Compound & Symmetry & Case & Functional & Remark & Result \\
\hline
Remeika phase La3Rh4Sn13 & - & (111)-oriented surface, 3 Sn termination above La3Rh4 & r2SCAN & - & workfunction 3.82 eV \\
monoclinic Cu2HfSe3 & C2/m, No. 12 & iron substitutional on hafnium (Fe(Hf)) & r2SCAN with HSE06 band edges & further charges may be stable & acceptor level (1−/0) above Ev 0.06 eV; acceptor level (1−/0) below Ec 1.21 eV \\
tetragonal Ag2ZnSiTe4 & I-4, No. 82 & silicon monovacancy (V(Si)) & r2SCAN+rVV10 with HSE06 band edges & further charges may be stable & triple acceptor level (3−/2−) above Ev 1.19 eV; triple acceptor level (3−/2−) below Ec 0.37 eV \\
cubic NiAsSe & P213, No. 198 & (110)-oriented surface, half a layer of Se termination above Ni2AsSe & r2SCAN & - & workfunction 5.14 eV \\
rhombohedral AuScO2 & R-3m, No. 166 & (01-15)-oriented surface, half a layer of Au termination above O & r2SCAN & - & perpendicular relaxation of the outermost gold atoms away from the slab's central plane -0.80 angstrom \\
orthorhombic K2CdPb & Cmcm, No. 63 & (110)-oriented surface, K termination above Pb, from the bulk band edges & r2SCAN & - & conduction band minimum below the vacuum level 2.05 eV \\
C17H17NO4Zn & C2 & C vacancy, site 4c at 0.02 0.75 0.28 & DD-RSH-CAM & - & transition level (2−/0) above Ev 6.30 eV; transition level (2−/0) below Ec 0.68 eV \\
Ba2LaNbO6 & C2/m & (111) surface, ending in O over O and O, from the bulk band edges & r2SCAN & - & IP 5.56 eV \\